Calculated properties

In for Si in plane 4 (site 1, with 2 Ge and 2 Si as neighbours) at a contact of amorphous Ti0.50(Si,Ge)0.50 on Si0.5Ge0.5, wide sample 7; r2SCAN; ΔV on dopant incorporation: 8.04 Å^3; energy left over after taking out the dopant atom: 0.00068 eV; unrecovered volume change after removing the dopant (magnitude): 0.37 Å^3
substitutional As on Si site 1 (1 Ti and 3 Si neighbors) in the film of the amorphous Ti0.50Si0.50/Si contact (sample 4); r2SCAN; ΔV on dopant incorporation: 2.05 Å^3; energy left over after taking out the dopant atom: -3e-05 eV; unrecovered volume change after removing the dopant (magnitude): 0.060 Å^3
a-Ti0.50Si0.50/Si (contact sample 17, dopant: P_Si, plane 5, site 1, NN: 4 Si); r2SCAN; ΔV on dopant incorporation: -1.19 Å^3; energy left over after taking out the dopant atom: -3e-05 eV; unrecovered volume change after removing the dopant (magnitude): 0.076 Å^3
In for Si in plane 5 (site 1, with 4 Si as neighbours) at a contact of amorphous Ti0.50Si0.50 on Si, sample 10; r2SCAN; ΔV on dopant incorporation: 5.88 Å^3; energy left over after taking out the dopant atom: 0.00074 eV; unrecovered volume change after removing the dopant (magnitude): 0.26 Å^3